Simulation summary

Within r2SCAN, Ru2NiCu5 (space group C2/m) (at 10 GPa) is found to have a largest Ni–ligand distance in the first coordination shell of 2.937 Å and a ΔV/V of -4.354 %.

Within r2SCAN+D3(BJ), C13H10N4O5 (space group C2) (at 1.5 GPa) (remark: doubtful) is found to have an average electron effective mass of 3.00 m_0.

Ba2Zr2O5 (space group P4/mmm) was studied in SevenNet-0 (machine-learned potential), where its bulk modulus equals 115 GPa.

Within PBEsol, Tm2PdPtSb2 (space group P-4m2) is found to have a spin polarisation of the electronic states near the Fermi level of -88.84 % and a largest atomic spin magnetic moment of 1.502 μB.

Within SCAN, γ′-AlCo3 (+3% biaxial strain in the (001) plane) is found to have a density of states within about 0.2 eV of the Fermi energy of 0.472 states/eV per atom, an average Fermi velocity of 4.476 10⁵ m/s, a spin polarisation of the electronic states near the Fermi level of -38.69 %, a largest atomic spin magnetic moment of 1.899 μB, an E(ε) − E(0) of 5.356 meV/atom and a mean biaxial stress (tension positive) of -17.85 GPa.

Ca2MnMoO6 (space group I4/m) was studied in AM05+SOC (remark: doubtful), where its magnetic moment equals 0.19 μB per atom.

Within r2SCAN, SrMgZrVO6 (space group F-43m) is found to have a density of states within about 0.2 eV of the Fermi energy of 0.284 states/eV per atom, a spin polarisation of the electronic states near the Fermi level of 99.91 % and a largest atomic spin magnetic moment of 0.956 μB.

Ni3Li (space group Pmm2) was studied in PBEsol, where its magnetic moment equals 0.31 μB per atom.